Computed values

When CsLa12Zn6Ge5AsO13 (No. 11) is calculated with DFT (r2SCAN), the ΔEf is -2.38 eV per atom. We ran DFT (r2SCAN) on CsLa5Ni12Ge12 (No. 13) and found that its ΔEf is -0.61 eV per atom. When Bi12RhTa2IO28 (No. 1) is calculated with hybrid DFT (HSE06), the ΔEf is -1.30 eV per atom. We ran hybrid DFT (HSE06) on NaZn2AlO4 (No. 31) and found that its ΔEf is -2.09 eV per atom. When B3AsO6 (No. 9) is calculated with DFT (r2SCAN), the ΔEf is -2.19 eV per atom. We ran DFT (r2SCAN) on Sm3Ru2Ge4 (C2/m) and found that its ΔEf is -0.82 eV per atom. We ran DFT (PBEsol) on Au2Ta4N3 (No. 194) and found that its ΔEf is -0.90 eV per atom. We ran r²SCAN+U on Cu2Ti3O7 (P-1) and found that its ΔEf is -2.57 eV per atom. We ran DFT (r2SCAN) on chalcopyrite BeGeN2 and found that its ΔEf is -0.76 eV per atom. We ran r²SCAN+rVV10 on Ti9W2O24 (No. 5) and found that its ΔEf is -3.11 eV per atom. We ran r²SCANh on K16PdTi15S40 (No. 1) and found that its ΔEf is -1.52 eV per atom. We ran DFT (r2SCAN) on Cs8Mg32Sb3As21 (P4/mmm) and found that its ΔEf is -0.79 eV per atom. When K2YF5 (Cmcm) is calculated with DFT (r2SCAN), the ΔEf is -3.69 eV per atom. When Pr3AsO6 (No. 7) (no spin) is calculated with DFT (r2SCAN), the ΔEf is -3.06 eV per atom. We ran r²SCAN+rVV10 on Sr3Th6Sn2Bi3Sb4 (No. 157) and found that its ΔEf is -1.01 eV per atom. We ran DFT (r2SCAN) on Hf4Ti2TlPbB10 (No. 31) and found that its ΔEf is -0.88 eV per atom. When Ba2Th3O8 (No. 2) is calculated with hybrid DFT (HSE06), the ΔEf is -3.50 eV per atom. When SrHfSiO5 (No. 15) is calculated with r²SCAN+rVV10, the ΔEf is -3.51 eV per atom. When LiAl3P2Te2 (P-4m2) is calculated with r²SCAN+rVV10, the ΔEf is -0.73 eV per atom. We ran r²SCAN+rVV10 on HgZnIn2Ga2Sn2As2P6 (No. 1) and found that its ΔEf is -0.27 eV per atom. When Sc6N (No. 162) is calculated with DFT (r2SCAN), the ΔEf is -0.58 eV per atom. When CsTi10Ge10Sb10 (No. 139) is calculated with r²SCAN+rVV10, the ΔEf is -0.48 eV per atom. We ran DFT (r2SCAN) on Fe4GeTe (No. 189) and found that its ΔEf is 0.06 eV per atom. We ran DFT (r2SCAN) on Th7Ni3 (No. 186) and found that its ΔEf is -0.26 eV per atom.